Calculated properties

Crystal  Space group  Functional  avg. imaginary dielectric constant from band-to-band transitions (800–2500 nm)  Average C_abs/V of a small sphere in water (λ = 700–1350 nm) [μm² per μm³]  Average C_abs/V of a small sphere in water (λ = 400–700 nm) [μm² per μm³]
ScPtIn  P-62m  r²SCAN  22.3  5.5  15.4
Ti3HgN2  P63/mmc  r²SCAN  47.7  4.3  17.0